HSE06 on r2SCAN geometries gives a Ga atom (bonded to 4 O at 1.83 to 1.90 Å) (the higher in coupling of 2 such) in InGaZnO4 in a low-density amorphous state at 5.53 g/cm³ (defect-free, quenched sample 5) (remark: such values missed their lab check; a learned potential made the glass; the sign means little, as η is near 1) a quadrupole coupling C_Q of ⁷¹Ga of -10.7 MHz.